AgCdZr₂ in P4/mmm | AM05 | lowest optical phonon at the zone centre (negative if imaginary): 99.57 cm⁻¹